First-principles data

| Formula | Space group | System | Theory | Remark | Result |
|---|---|---|---|---|---|
| Fe$_3$Ni$_5$ intermetallic | Amm2 | - | GGA-PBE | - | DOS within ~0.4 eV of E$_F$ 1.040 states/eV per atom; spin polarization around the Fermi energy -48.51 %; max. atomic spin moment m$_s$ 2.495 Bohr magnetons |
| tantalum niobium nitride (Ta$_2$NbN$_3$) | P$\bar{6}$ | point defect $\mathrm{Zr_{Ta}}$ (3-fold site), 8.33% Zr doping | rev-vdW-DF2 | - | DOS within ~0.4 eV of E$_F$ 0.101 states/eV per atom |
| tungsten digermanide | I4/mmm | - | GGA-PBE | - | DOS within ~0.4 eV of E$_F$ 0.282 states/eV per atom |
| ScBS3 | I-4m2 | - | GGA-PBEsol | doubtful | DOS within ~0.4 eV of E$_F$ 0.176 states/eV per atom |